{"formula": "Sn2Ge3SiN8", "sg": "R3m, rhombohedral", "case": "neutral missing germanium atom, supercell size: 28 atoms, reference: pure elements", "xc": "MACE-MPA-0 (machine-learned potential)", "energy of formation [eV]": 5.93}
{"formula": "AuCuRb2Cl6(100) slab", "sg": "I4/mmm, tetragonal", "case": "14.0 Å thick film", "xc": "N12-SX", "calculated Eg (direct) [eV]": 1.608}
{"formula": "CoRhMnSi(110) slab", "sg": "F-43m, cubic", "case": "6.1 Å thick film", "xc": "hybrid DFT (HSE06)", "magnetic moment [μB/atom]": 1.40}
{"formula": "Sn3TaS6Se2", "case": "freestanding sheet", "xc": "hybrid DFT (HSE06)", "remark": "doubtful", "electron work function [eV]": 5.42}
{"formula": "cubic La2O3", "sg": "Ia-3, cubic", "experimental value": "La2O3 (C-form, Ia-3): optical gap = 5.6 eV (film, onset of strong absorption, UV absorption edge)", "xc": "PBEsol+SOC", "calculated largest gap near EF [eV]": 3.418, "calculated energy gap between occupied and unoccupied states [eV]": 3.418}
{"formula": "ZnMg5O6(110) slab", "sg": "P-4m2, tetragonal", "case": "7.9 Å thick film", "xc": "hybrid DFT (HSE06)", "calculated bandgap [eV]": 3.40}
{"formula": "MgCaP2Se6", "sg": "R3, rhombohedral", "case": "freestanding sheet, 3-layer stack", "xc": "MGGAC", "electron effective mass [m0]": 0.47}
{"formula": "Al3Cu2CoZrHf2(110) slab", "sg": "Amm2, orthorhombic", "case": "7.5 Å thick film", "xc": "MACE-MPA-0 (machine-learned potential)", "specific surface energy [J m⁻²]": 2.04}
{"formula": "Ga2Ir4SrGe4(001) slab", "sg": "I-42m, tetragonal", "case": "8.9 Å thick film", "xc": "hybrid DFT (HSE06)", "remark": "doubtful: it includes the strain energy of another functional's geometry", "specific surface energy [J m⁻²]": 1.87}
{"formula": "Na2KP(010) slab", "sg": "Pmmn, orthorhombic", "case": "6.4 Å thick film", "xc": "r2SCAN+D3(BJ)", "E_vac − E_CBM [eV]": 1.93}
{"formula": "NiPdCo4Fe6", "sg": "P4mm, tetragonal", "xc": "DFT (r2SCAN)", "remark": "doubtful: it includes the strain energy of another functional's geometry", "formation energy from the elements [eV atom⁻¹]": -0.13}
{"formula": "Ga3AlAs2Sb2", "sg": "Cmm2", "case": "neutral As vacancy, 32-atom cell, from the pure elements", "xc": "DFT-PBEsol", "energy of formation [eV]": 2.97}